Computed values

Formula & Space group & Case & Functional & Total energy per atom referenced to zero strain [meV atom⁻¹] & ⟨σ$_∥$⟩ (tension positive) [GPa] \\
\hline
C$_4$LuRu$_6$Y & P6/mmm, No. 191 & +0.75% biaxial strain in the (0001) plane & SevenNet-l3i5 (machine-learned potential) & 1.903 & 3.227 \\